{"formula": "ordered Hf₀.₅Zr₀.₅SSe", "case": "nanosheet", "xc": "r2SCAN meta-GGA", "electron affinity χ [eV]": 5.11}
{"formula": "ordered UO₂Br₀.₂₅Cl₀.₇₅", "case": "nanosheet", "xc": "HSE06 hybrid DFT", "remark": "doubtful", "electron affinity χ [eV]": 5.11}
{"formula": "BiSbSeTe₂", "case": "nanosheet", "xc": "WC", "remark": "doubtful", "ionization potential (IP) [eV]": 5.11}
{"formula": "SrYSb", "sg": "I4/mmm", "case": "(001) face, 8.6 Å thick", "xc": "r2SCAN meta-GGA", "γ_surf [J/m2]": 0.40}
{"formula": "Mg5Ni", "sg": "P4/mmm", "xc": "GGA-PBEsol", "E_f [eV per atom]": -0.03}
{"formula": "Ba₂AgO₆I", "sg": "R3̄", "case": "neutral V_{Ba}, supercell size: 40 atoms, reference: pure elements", "xc": "SevenNet-0 (machine-learned potential)", "formation energy [eV]": 7.68}
{"formula": "ordered Hf₀.₅Zr₀.₅Cr₂", "sg": "F4̄3m", "case": "Mo_{Cr}, 1 out of 16", "xc": "HSE06 hybrid DFT", "density of states N(E) averaged over approximately EF ± 0.4 eV [states/eV per atom]": 0.507}
{"formula": "Nb₄Mo₃Cr", "sg": "P4/mmm", "case": "(110) face, 6.7 Å thick", "xc": "r2SCAN meta-GGA", "magnetization M [μB per atom]": 0.16}
{"formula": "Cs₃MnI₅", "sg": "I4/mcm", "case": "neutral V_{I} (next to 6 Cs), 36-atom supercell", "xc": "r2SCAN meta-GGA", "calculated widest band gap in the vicinity of the Fermi level [eV]": 3.230, "calculated energy separation between the highest filled and lowest empty states [eV]": 0.000}
{"formula": "La₉AlSn₂", "sg": "P4/mmm", "case": "neutral V_{La} (site 2 of 4), 24-atom supercell", "xc": "r2SCAN meta-GGA", "density of states N(E) averaged over approximately EF ± 0.4 eV [states/eV per atom]": 1.148}
{"formula": "Sr2NiSi3", "sg": "Pmm2", "case": "Co substituting for Ni, 1 in 4", "xc": "rev-vdW-DF2", "remark": "doubtful: it includes the strain energy of another functional's geometry", "substitutional energy [eV]": 0.58}
{"formula": "La₂Ag₂O₅", "sg": "C2/m", "case": "(100) face, 18.4 Å thick", "xc": "r²SCAN+D3(BJ)", "γ_surf [J/m2]": 0.87}
{"formula": "BeCuGaSe₃", "sg": "Cm", "xc": "TASK", "remark": "doubtful", "average electron effective mass [mₑ]": 0.21}
{"formula": "YZr₃C₂S₂", "sg": "P3m1", "case": "Si_{C} (next to 6 Zr), 1 out of 8", "xc": "GGA-PBEsol", "substitutional energy [eV]": 1.79}
{"formula": "Nb2WMo8", "sg": "C2/m", "case": "(001) surface, 13.6 Å film", "xc": "r2SCAN meta-GGA", "γ_surf [J/m2]": 3.33}
{"formula": "Mg₃MoO₆", "sg": "R3", "case": "Au_{Mg} (site 2 of 3), doped with 8.33% gold", "xc": "HSE06 hybrid DFT", "cell spin magnetic moment [μB]": 1, "maximum spin magnetic moment on a single atom [μB]": 0.531}
{"formula": "ε-nickel nitride", "case": "Co_{Ni}, 1 out of 18", "xc": "r2SCAN meta-GGA", "substitutional energy [eV]": 0.38}
{"formula": "ordered Cd₀.₂Hg₀.₈Se₀.₄Te₀.₆", "sg": "R3m", "case": "(112̄0) face, 9.0 Å thick", "xc": "HSE06 hybrid DFT", "remark": "doubtful: the cells may differ in a second way, such as a distortion that only some of them made, so their differences needn't come from the stated change", "calculated Eg (direct) [eV]": 1.422}
{"formula": "cesium strontium fluoride", "sg": "Pm3̄m", "case": "O_{F}, 1 out of 21", "xc": "GGA-PBEsol", "cell spin magnetic moment [μB]": 1, "maximum spin magnetic moment on a single atom [μB]": 0.902}
{"formula": "EuAu2Ge2", "sg": "I4/mmm", "xc": "GGA-PBEsol", "spin polarization near EF [%]": 73.16, "maximum spin magnetic moment on a single atom [μB]": 6.772}
{"formula": "YScAs", "sg": "P4/nmm", "case": "(100) face, 4.1 Å thick", "xc": "HSE06 hybrid DFT", "density of states N(E) averaged over approximately EF ± 0.2 eV [states/eV per atom]": 0.886}
{"formula": "In3Ga3AlAs7", "sg": "P1", "xc": "HSE06 hybrid DFT", "calculated widest band gap in the vicinity of the Fermi level [eV]": 0.944, "calculated energy separation between the highest filled and lowest empty states [eV]": 0.944}
{"formula": "hafnium disilicide", "sg": "C2/c", "case": "Ga_{Si} (next to 4 Hf and 4 Si), 1 out of 20", "xc": "vdW-DF2", "remark": "doubtful: it includes the strain energy of another functional's geometry", "substitutional energy [eV]": -0.15}
{"formula": "NbVRu₂", "sg": "P4/mmm", "case": "(110) face, 8.2 Å thick", "xc": "r²SCAN+rVV10", "WF [eV]": 4.78}